Computed values

KHC2O4 in P21/c; r2SCAN+rVV10; mean on site force constant (K): 44 N/m; mean on site force constant (H): 161 N/m; mean on site force constant (C): 880 N/m; mean on site force constant (O): 453 N/m
Ba(N3)2 in P21/m; r²SCAN; mean on site force constant (Ba): 83 N/m; mean on site force constant (N): 691 N/m
Sr2CaTeO6 in R-3; r²SCAN; mean on site force constant (Sr): 97 N/m; mean on site force constant (Ca): 186 N/m; mean on site force constant (Te): 776 N/m; mean on site force constant (O): 200 N/m
B20 RuGe; r²SCAN; mean on site force constant (Ru): 237 N/m; mean on site force constant (Ge): 187 N/m